formula & symmetry & theory & result \\
\hline
Ba2La2CuO6 & I4/mmm, #139 & PET-OMat-S (machine-learned potential) & elastic constant C44 37.03 GPa \\
PFeNi2O6 & R3 & MACE-MPA-0 (machine-learned potential) & elastic constant C44 88.09 GPa \\
Mn6InGaN2 & P4/mmm & MACE-MPA-0 (machine-learned potential) & elastic constant C44 78.70 GPa \\
Ge2SSe & P4/mmm & optB88-vdW & elastic constant C44 30.80 GPa; Voigt-Reuss-Hill Poisson ratio ν_VRH 0.202; aggregate compressional wave velocity VP 4.949 km/s; transverse sound velocity vt of the polycrystalline aggregate 3.026 km/s; Debye temperature from elastic constants 353.7 K \\